Computed values

orthorhombic Er2NiSn6 in Cmmm, #65 by r2SCAN meta-GGA → wavelength (dip in reflectance) 460 nm, reflectance (dip in reflectance) 54 %
Co3IrTe8 in C2/m by r²SCAN+rVV10 → interband ε2 (0.5 eV) 34, interband ε2 (0.75 eV) 26, interband ε2 (1 eV) 25, interband ε2 (1.25 eV) 22, interband ε2 (1.5 eV) 18, interband ε2 (2 eV) 20